First-principles data

amorphous InGaZnO4 network, reaction Zn-O + NH3 → Zn-NH2 + H-O of one molecule with one Zn-O bond, at one 1.97 Å bond picked for a low transition state, with the attacked Zn bonded to 5 O, and the leaving O to 2 Zn, 1 Ga and 1 In at angles of 91°, 104° and 148° to the bond by PBE0-D3(BJ) on r2SCAN+rVV10 geometries (remark: a learned potential made the glass) → calculated Γ-point band gap of the cell before the molecule is introduced 3.34 eV, calculated Eg(Γ) of the cell in the reactant complex 3.34 eV
amorphous Hf2Si2O5N2 network, reaction Hf-O + H2 → Hf-H + H-O of one molecule with one Hf-O bond, at one 2.33 Å bond picked as typical, with the attacked Hf bonded to 5 O and 2 N, and the leaving O to 1 Si and 2 Hf at angles of 87° and 108° to the bond by PBE0-D3(BJ) on r2SCAN+rVV10 geometries (remark: a learned potential made the glass; the attacked bond doesn't fully break) → calculated supercell bandgap at the Γ point in the transition state 5.02 eV, calculated cell bandgap at the Γ point after the reaction 5.04 eV
amorphous La2Si2O7 network, reaction Si-O + H2 → Si-H + H-O of one molecule with one Si-O bond, at one 1.61 Å bond picked as typical, with the attacked Si bonded to 4 O, and the leaving O to 1 Si and 2 La at angles of 95° and 139° to the bond by PBE0-D3(BJ) on r2SCAN+rVV10 geometries (remark: a learned potential made the glass; the attacked bond doesn't fully break) → calculated supercell bandgap at the Γ point in the transition state 5.81 eV, calculated cell bandgap at the Γ point after the reaction 6.57 eV